Simulation summary

At the PBEsol ΔSCF on r²SCAN+rVV10 geometries level, a surface Ga atom (bonded to 3 N, and to Cl of the adsorbate; level with the adsorbate-free surface's top heavy atom; one of 2 alike) beside intact adsorbed HfCl4 on clean GaN(101̄0) surface (surface concentration Γ = 1.01 nm⁻²) (remark: its lab check passed, but had no case like this) shows a Ga 2p3/2 relative binding energy (substrate line set to zero) of 0.37 eV. At the r²SCAN ΔSCF on r²SCAN+rVV10 geometries level, a surface Ga atom (bonded to 3 O, and to N of the adsorbate; level with the adsorbate-free surface's top heavy atom; Ga-O 1.78 to 1.88 Å, Ga-adsorbate N 2.05 Å) beside reacted SiMe2(NMe2)2 (split into C4H12NSi (on Ga and O) and C2H6N (on Ga)) on clean β-Ga₂O₃(010) surface (surface concentration Γ = 0.73 nm⁻²) (remark: its lab check passed, but had no case like this; the surface is metastable, as it has a lower form; other products may be lower) shows a Ga 2p3/2 relative binding energy (substrate line set to zero) of -0.19 eV, a Ga 2p3/2 initial-state shift vs. the substrate line of -0.06 eV and a final-state component of the Ga 2p3/2 CLS (referenced to the substrate line) of -0.13 eV.